{"formula": "Zr2SnPtS8", "sg": "P3m1, #156", "xc": "TM", "remark": "doubtful: it includes the strain energy of another functional's geometry", "E_form [eV per atom]": -1.1}
{"formula": "TaV3Si2C2", "sg": "P3m1", "case": "on the lattice of TaV3Ga2C2", "xc": "PBEsol", "average DOS within approximately ±0.2 eV of the Fermi level [states/eV per atom]": 0.708}
{"formula": "BeAg2SnTe3Se", "sg": "P1, #1", "xc": "r2SCAN", "direction-averaged hole mass mh (harmonic mean) [m_e]": 0.238, "Γ-point frequency of the computational cell's topmost phonon branch [cm-1]": 452.5, "mixing enthalpy with respect to I-4 BeAg2SnSe4 and I-4 BeAg2SnTe4 [meV/atom]": 7.373}
{"formula": "LiAg3In2Cl6", "sg": "C2, #5", "xc": "r2SCAN", "E_form [eV per atom]": -1.0}
{"formula": "Pb5Se3Te2", "sg": "Immm, #71", "case": "external pressure of 1 GPa", "xc": "r2SCAN", "lowest optical-branch frequency at the BZ center (negative for an imaginary mode) [cm-1]": -31.64}
{"formula": "Ag2HgSnS2Se2", "sg": "Fmm2", "case": "+2.4% biaxial strain in the (001) plane, other dimensions held", "xc": "rVV10", "strain energy [meV/atom]": 9.342, "mean in-plane normal stress in the tension-positive convention [GPa]": 2.174}
{"formula": "HfNi6Ge", "sg": "P-6m2, #187", "xc": "PBEsol", "lowest optical-branch frequency at the BZ center (negative for an imaginary mode) [cm-1]": 95.31, "basal-plane resistivity due to electron-phonon scattering at 300 K [micro-ohm cm]": 54.24, "phonon contribution to the c-axis resistivity at 300 K [micro-ohm cm]": 14.54, "total EPC strength λ": 0.192, "conduction-electron mean free path at 300 K [nm]": 6.534}
{"formula": "B3N2P", "sg": "Imm2, #44", "case": "(100)-plane biaxial strain: +3.6%, cell clamped out of plane", "xc": "SOGGA11", "strain energy [meV/atom]": 43.48, "mean in-plane normal stress in the tension-positive convention [GPa]": 24.16}
{"formula": "HfZr4Ga", "sg": "P4/mmm, #123", "xc": "PET-MAD-S 1.6 (machine-learned potential)", "E_form [eV per atom]": -0.2}
{"formula": "La2GdAl3Te6", "sg": "P1, #1", "xc": "PBEsol", "bulk modulus B [GPa]": 55}
{"formula": "InNbO4", "sg": "C2/m", "xc": "PBEsol", "lowest optical-branch frequency at the BZ center (negative for an imaginary mode) [cm-1]": 39.67, "orientationally averaged electronic relative permittivity εr,∞": 4.295, "static refractive index n(0) averaged over directions": 2.072}
{"formula": "YO2", "sg": "C2/m, #12", "xc": "r2SCAN", "shear modulus (VRH average) [GPa]": 51.18, "E_VRH [GPa]": 138.0, "Poisson's ratio νH in the Hill approximation": 0.348, "longitudinal wave velocity of the polycrystalline aggregate [km s⁻¹]": 6.504, "aggregate shear-wave velocity VS [km s⁻¹]": 3.139}
{"formula": "La2NiZn", "sg": "Amm2, #38", "xc": "SevenNet-l3i5 (machine-learned potential)", "remark": "doubtful: it relaxed to a cell whose proportions differ from the given one's by over 8%", "lowest optical-branch frequency at the BZ center (negative for an imaginary mode) [cm-1]": 42.54}
{"formula": "LiC2O2", "sg": "C2/m, #12", "xc": "PBEsol", "atomic volume [Å³ per atom]": 11}
{"formula": "ZrNbRu2", "sg": "P4/mmm, #123", "xc": "HSE06", "calculated band-gap energy [eV]": 0.0}
{"formula": "In3Ga2B2P7", "sg": "R3m", "xc": "GFN1-xTB (tight binding)", "atomic volume [Å³ per atom]": 21}
{"formula": "HfTaNbIr", "sg": "F-43m, #216", "xc": "PET-OMAD-S (machine-learned potential)", "bulk modulus B [GPa]": 197}
{"formula": "AgSbS", "sg": "Pnma, #62", "xc": "r2SCAN", "lattice parameter a [Å]": 12.46, "unit-cell parameter b [Å]": 4.233, "lattice constant c [Å]": 6.167, "D_calc [g/cc]": 5.346, "nearest-neighbor distance averaged over all atoms [Å]": 2.473}
{"formula": "MgCN2", "sg": "R-3m", "case": "-1% biaxial strain in the (11-20) plane", "xc": "r2SCAN", "lowest optical-branch frequency at the BZ center (negative for an imaginary mode) [cm-1]": 268.4}
{"formula": "PdCu2Sn4", "sg": "R-3m", "xc": "rVV10", "remark": "doubtful: it includes the strain energy of another functional's geometry", "E_form [eV per atom]": -0.1}
{"formula": "Mg2BeCdS4", "sg": "R3m", "xc": "PBEsol", "C13 [GPa]": 44.45, "C33 [GPa]": 127.3, "C44 [GPa]": 15.29, "Poisson's ratio νH in the Hill approximation": 0.361, "longitudinal wave velocity of the polycrystalline aggregate [km s⁻¹]": 5.494, "aggregate shear-wave velocity VS [km s⁻¹]": 2.559}
{"formula": "La3SbBiAs", "sg": "C2/c, #15", "xc": "r2SCAN", "lattice parameter a [Å]": 7.956, "unit-cell parameter b [Å]": 13.74, "lattice constant c [Å]": 7.904, "D_calc [g/cc]": 6.700, "nearest-neighbor distance averaged over all atoms [Å]": 3.179, "interaxial angle β in the conventional cell [deg]": 109.3}
{"formula": "Ba2SeH2", "sg": "P-3m1, #164", "case": "external pressure of 2 GPa", "xc": "MACE-MPA-0 (machine-learned potential)", "atomic volume [Å³ per atom]": 26}
{"formula": "TiGeO4", "sg": "I-4m2", "case": "-2.4% biaxial strain in the (110) plane", "xc": "SG4", "static relative permittivity": 17}
{"formula": "BaLa2TiO6", "sg": "R3, #146", "xc": "PBE0", "calculated smallest direct gap [eV]": 5.911}
{"formula": "Ni2AgSn2", "sg": "P3m1", "xc": "r2SCAN", "basal-plane resistivity due to electron-phonon scattering at 300 K [micro-ohm cm]": 8.548, "phonon contribution to the c-axis resistivity at 300 K [micro-ohm cm]": 17.68, "total EPC strength λ": 0.199, "conduction-electron mean free path at 300 K [nm]": 14.20}
{"formula": "Ti2AlC", "sg": "R-3m", "xc": "PBEsol", "remark": "without LO-TO splitting", "maximum zone-center phonon frequency (no LO-TO splitting) [cm-1]": 667}
{"formula": "TaTiCo", "sg": "Ima2, #46", "xc": "r2SCAN", "average DOS within approximately ±0.4 eV of the Fermi level [states/eV per atom]": 1.123, "Γ-point frequency of the computational cell's topmost phonon branch [cm-1]": 300.6, "mixing enthalpy with respect to I4/mcm Ta2Co and I4/mcm Ti2Co [meV/atom]": 23.26}
{"formula": "Ca2LaNbO6", "sg": "R3, #146", "case": "ε_biax = -2% in the (0001) plane", "xc": "LDA", "atomic volume [Å³ per atom]": 13}
{"formula": "CaC2-III", "sg": "C2/m", "expt.": "CaC2 (tetragonal, I4/mmm): refractive index 1.75 (at 589 nm, single value)", "xc": "G0W0+BSE", "binding energy of the first direct exciton [eV]": 0.789, "589 nm refractive index with excitonic contributions included": 1.988}
{"formula": "LuScIn4S8", "sg": "C2/m, #12", "case": "ε_biax = -2% in the (010) plane", "xc": "r2SCAN", "atomic volume [Å³ per atom]": 24}
{"formula": "CdBi2PbO6", "sg": "R3, #146", "xc": "PBEsol", "atomic volume [Å³ per atom]": 15}